Computed values

Pb2ZrTiO6 (space group P4mm) by MACE-MPA-0 (machine-learned potential) → relative energy vs. the Pmm2 polymorph -6.41 meV per atom